First-principles data

* Mo(110), with half a layer of O in threefold hollows (2×1), aniline adsorbed, 1.12 nm² cell: optB88-vdW//r2SCAN+rVV10 (remark: not checked against measurements) molecular E_ads, negative for exothermic adsorption -1.35 eV
* W impurity at the (101̄1) symmetric tilt boundary with [12̄10] tilt axis in hexagonal close-packed Ru, one segregated atom for every 0.66 nm² of boundary: r²SCAN (remark: only its sign was checked against measurements) Rice-Wang change in work of separation per solute atom, solute at its most stable site on either fracture surface (negative if embrittling) -0.09 eV, solute-induced change in work of separation, with the solute at its most stable site on either fracture surface -0.02 J/m²
* amorphous In-Ga-Zn oxide (In:Ga:Zn = 1:3:6), O atom (of a hydroxyl; neighbours Zn at 1.94 Å (which has 3 O), Zn at 2.01 Å (4 O), Zn at 2.15 Å (4 O); H at 0.994 Å; 0.99 Å from the defect) at interstitial H (charge +1; as a hydroxyl; nearest metals Zn at 2.4 Å, Zn at 2.5 Å, Zn at 2.5 Å, Zn at 2.6 Å and Ga at 2.8 Å): LAK on r2SCAN geometries (remark: such values missed their lab check; a learned potential made the glass) ¹⁷O quadrupolar coupling constant C_Q -4.71 MHz, asymmetry parameter of the nuclear quadrupole interaction 0.72
* amorphous In-Ga-Zn-O (In:Ga:Zn = 1:2:1), O atom (neighbours Ga at 1.86 Å (which has 5 O), Zn at 1.91 Å (4 O), In at 2.06 Å (5 O); 2.53 Å from the defect) at an O vacancy (charge +2; the missing O was bonded to 1 In and 2 Ga; nearest metals In at 1.8 Å, Ga at 1.9 Å, Ga at 2.2 Å, Ga at 3.5 Å and Zn at 3.7 Å), broadened by 1 eV, energy scale aligned to the experimental peak of ZnO: r2SCAN with half a core hole (remark: such values missed their lab check; a learned potential made the glass; includes a lasting rearrangement of the glass) 5th peak energy in O K-XANES (of 6 peaks) 543.7 eV, 6th peak energy in O K-XANES (of 6 peaks) 547.2 eV